DFT results

Task: estimate the HSE06 hybrid DFT result for Ca2SnO4 in Pbam (+3% biaxial strain in the (100) plane, other dimensions held).
Answer: theoretical band gap 4.19 eV
Measurements on unstrained Ca2SnO4 (Pbam) find a band gap of 5.05 eV.

Task: estimate the r2SCAN meta-GGA result for SrPd$_5$Ge$_2$ in #71 (at 3 GPa).
Answer: volume 17.5 Å³/atom

Task: estimate the r²SCAN+D3(BJ) result for C7H7BrO4 in P-1.
Answer: volume 10.4 Å³/atom

Task: estimate the r2SCAN meta-GGA result for 211 MAX phase Nb$_2$AlC (+3.6% [11$\bar{2}$0] uniaxial strain).
Answer: mean transverse strain -0.953 %

Task: estimate the PET-OMAD-S (machine-learned potential) result for Mg$_3$In$_2$Ge$_3$ in #71.
Answer: bulk modulus 49 GPa

Task: estimate the DFT (PBEsol) result for La$_2$Zn$_5$Al$_3$ in #115.
Answer: shear modulus (Hill average) 41.39 GPa, Young's modulus (Hill average) 105.5 GPa, elastic constant C11 132.7 GPa, elastic constant C12 38.13 GPa, elastic constant C13 63.17 GPa and elastic constant C33 109.1 GPa

Q: What does HSE06+D3 give for C3H3N7O3 in P-1 (+0.8% biaxial strain in the (100) plane)?
A: The theoretical band gap is 4.44 eV.

Q: What does rMS-RPBEl give for tetragonal strontium tin oxide in #140 (-3.6% [110] uniaxial strain)?
A: The mean electron mass is 0.30 m_e.